{"formula": "HfTiRh", "sg": "P4/mmm", "xc": "r2SCAN meta-GGA", "unscreened plasma energy of free electrons [eV]": 3.81, "least unscreened plasma energy over polarisations [eV]": 3.26, "lowest plasmon [eV]": 9.90, "sunlight absorbed by an opaque piece [%]": 41, "daylight through a 10 nm film [%]": 17, "width of hyperbolic range [eV]": 0.00}
{"formula": "rhombohedral Cu6MgS6", "sg": "R-3m", "xc": "r2SCAN meta-GGA", "unscreened plasma energy of free electrons [eV]": 2.79, "least unscreened plasma energy over polarisations [eV]": 1.07, "lowest plasmon [eV]": 1.63, "width of clear window above plasmon [eV]": 0.35, "sunlight absorbed by an opaque piece [%]": 64, "daylight through a 10 nm film [%]": 75}
{"formula": "tetragonal Bi4Ca2Pd3", "sg": "I4/mmm", "xc": "r2SCAN+rVV10", "unscreened plasma energy of free electrons [eV]": 3.82, "least unscreened plasma energy over polarisations [eV]": 1.41, "lowest plasmon [eV]": 12.85, "plasmonic quality −ε1/ε2 at 633 nm": 0.63, "sunlight absorbed by an opaque piece [%]": 39, "daylight through a 10 nm film [%]": 44}
{"formula": "orthorhombic B3NbW", "sg": "Cmcm", "xc": "r2SCAN meta-GGA", "unscreened plasma energy of free electrons [eV]": 5.75, "least unscreened plasma energy over polarisations [eV]": 4.01, "plasmonic quality −ε1/ε2 at 633 nm": 0.60, "sunlight absorbed by an opaque piece [%]": 31, "daylight through a 10 nm film [%]": 20, "width of hyperbolic range [eV]": 0.00}